{"compound": "GaPPt5", "space_group": "#123", "system": "lattice parameters set to Pt5SnP values", "method": "HSE", "calculated band gap [eV]": 0.00}